[r2SCAN+rVV10] amorphous SiO2 with 4.1 OH per nm², band of the antisymmetric deformation of CH3 bonded to N (mixed with the antisymmetric deformation of CH3 bonded to C; scissor of CH2 bonded to C and N; 4 modes per cell) at the reacting site before the step (O)2Hf(NEtMe)2* + H2O → (O)2Hf(NEtMe)(OH)* + HNEtMe (earlier: Hf(NEtMe)4 binds at O-H and loses NEtMe as HNEtMe, then the grafted group loses NEtMe as HNEtMe to another O-H), 1.5 nm² cell (remark: one small patch, and a learned potential made the glass): portion of the band attributable to the stated motion = 56 %